Computed values

[PBEsol] diffusion of the pair of substitutional As and a vacancy on Si sites along the coincidence interface of tetragonal MoSi2(110) with Ti-terminated TiN(111), matched at 4:9 surface cells, rotated by 0.1°, TiN strained by 0.9% and 0.6% (remark: the same calculation in r2SCAN missed its lab check; an idealized interface): segregation energy from the same defect in bulk MoSi2 (negative if bound) = -1.18 eV